Al<sub>2</sub>PAs in P3m1, trigonal, biaxially strained by +1% in the (0001) plane by PBE → lowest optical phonon at the zone centre (negative if imaginary) 88.27 cm⁻¹
Li<sub>2</sub>VFeS<sub>4</sub> in C2/m, monoclinic by SevenNet-0 (machine-learned potential) → lowest optical phonon at the zone centre (negative if imaginary) -99.83 cm⁻¹
NiClI in R3m, rhombohedral, 1 GPa by LDA → lowest optical phonon at the zone centre (negative if imaginary) 118.3 cm⁻¹
SnSi<sub>4</sub>C<sub>5</sub> in P3m1, trigonal, biaxially strained by +1% in the (11-20) plane by GFN1-xTB (tight binding) → lowest optical phonon at the zone centre (negative if imaginary) 89.42 cm⁻¹
Mg2CdZnO4 in P4/mmm, -1.5% biaxial strain in the (100) plane by PW91 → lowest optical phonon at the zone centre (negative if imaginary) 113.8 cm⁻¹
NaGaS2 in I4/mcm by r²SCAN → lowest optical phonon at the zone centre (negative if imaginary) 70.30 cm⁻¹
In<sub>2</sub>Al<sub>2</sub>Sb<sub>3</sub>As in R3m, rhombohedral, keeping the Ga<sub>2</sub>Al<sub>2</sub>Sb<sub>3</sub>As lattice by PBE → lowest optical phonon at the zone centre (negative if imaginary) 21.68 cm⁻¹
CdMnS<sub>2</sub> in P3m1, trigonal by PET-OMat-S (machine-learned potential) (remark: not the ground state) → lowest optical phonon at the zone centre (negative if imaginary) 49.60 cm⁻¹